Simulation summary

compound, space group, case, functional, remark, result
MoW₃S₄Te₄, Cm, "two-dimensional structure, 1 monolayer", HSE06, -, E_vac − E_CBM 3.62 eV
(100)-oriented Zn₂AuPd₈ surface, C2/m, t_film = 13.1 Å, r²SCAN, -, workfunction 4.75 eV
Au₅Pd₇, C2/m, -, GGA-PBEsol, -, elastic Debye temperature θD 229.4 K
Bi3Sb3S4Te5, P1, "Si substituting for Bi (next to 3 S and 3 Te), 1 in 6", HSE06+D3(BJ), doubtful, substitution energy E_sub 0.71 eV